Computed values

DFT (LDA) run on Ca2Rh2Hg in Immm finished: electronic density of states near the Fermi level (within about 0.2 eV) = 0.700 states/eV per atom
HSEsol run on LaHfAs in P4/nmm finished: stiffness matrix element C33 = 152.3 GPa, stiffness matrix element C44 = 33.03 GPa, isotropic Poisson ratio (VRH) = 0.300, polycrystalline longitudinal sound velocity = 3.986 km s⁻¹, polycrystalline transverse sound velocity = 2.130 km s⁻¹, Debye temperature from elastic wave velocities = 246.4 K
TPSSh run on Cd2PbS2Te in P3m1 finished: volume = 32.5 Å3/atom
revTPSS run on tetragonal zircon BiVO4 in I41/amd, -1.6% biaxial strain in the (001) plane finished: E(ε) − E(0) = 5.294 meV/atom, mean biaxial stress (tension positive) = -3.420 GPa
DFT (PBEsol) run on Na2TlBiIBr5 in P1 (remark: doubtful) finished: electron effective mass = 0.81 mₑ
DFT (PBEsol) run on BeCdZn2S4 in R3m finished: volume = 19.2 Å3/atom
TM run on NiRu in P4/mmm finished: electronic density of states near the Fermi level (within about 0.2 eV) = 1.234 states/eV per atom, average v_F = 4.047 10⁵ m/s
DFT (PBEsol) run on AuCu in P-6m2 finished: stiffness matrix element C13 = 131.4 GPa, stiffness matrix element C33 = 265.8 GPa, stiffness matrix element C44 = 49.50 GPa, isotropic Poisson ratio (VRH) = 0.394, polycrystalline longitudinal sound velocity = 3.846 km s⁻¹, polycrystalline transverse sound velocity = 1.607 km s⁻¹
DFT (PBEsol) run on Zn2HgO3 in R-3m finished: electron effective mass = 0.21 mₑ
hybrid DFT (HSE06) run on YScGaN3 in P3m1 finished: calculated direct gap E_g,dir = 2.919 eV
DFT (PBEsol) run on Y3AlN4 in R3m finished: lowest zone-centre optic mode frequency (negative when imaginary) = 47.62 cm^-1
HSEsol run on MnP-type WP in Pnma, uniaxial strain ∥ [100]: -2% finished: calculated E_g = 0.00 eV; vs expt.: unstrained WP (B31, Pnma): band gap = 0 eV (a metal, no gap)